| formula | space group | case | functional | remark | substitution energy E_sub [eV] |
|---|---|---|---|---|---|
| Zr3AlC2 MAX phase | - | gallium at the aluminum position, 1 in 6 | HSE06 | - | -0.29 |
| V2PdAuS4 | P-3m1, no. 164 | indium at the vanadium position, 1 in 8 | r²SCAN | doubtful | 3.87 |
| InGaAl2P4 | P-4m2, no. 115 | cadmium at the aluminum position (site 3 of 3), 1 in 8 | PBEsol | - | 1.82 |
| MgTi4S8 | R-3m | P substituting for S (3-fold site), 1 in 32 | HSE06 | - | 1.73 |
| SrCuZn3 | C2/c, no. 15 | potassium at the strontium position, 1 in 6 | r²SCAN | - | 1.59 |
| Sc3VRu4 | P4/mmm, no. 123 | lanthanum at the scandium position (14-fold site), 1 in 12 | HSE06 | doubtful | 2.11 |
| V3Al | Pm-3n | Ti substituting for Al, 1 in 8 | PET-OMat-S (machine-learned potential) | - | 0.73 |
| Ta3AlC2 MAX phase | - | magnesium at the aluminum position, 1 in 8 | MACE-MPA-0 (machine-learned potential) | - | 1.38 |
| silver tetracyanoborate | P-43m, no. 215 | copper at the boron position, 1 in 4 | AM05 | doubtful: it includes the strain energy of another functional's geometry | 4.12 |
| Ca3PdGa3Ge2 | P31m, no. 157 | aluminum at the germanium position, 1 in 6 | r²SCAN | - | 1.14 |
| LiNbO3-type ZnSnO3 | R3c | Ta substituting for Zn, 1 in 8 | BEEF-vdW | doubtful: it includes the strain energy of another functional's geometry | -1.30 |
| LaIr4Se8 | R-3m | Cl substituting for Se (site 1 of 2), 1 in 16 | MS-PBEl | doubtful: it includes the strain energy of another functional's geometry | -0.28 |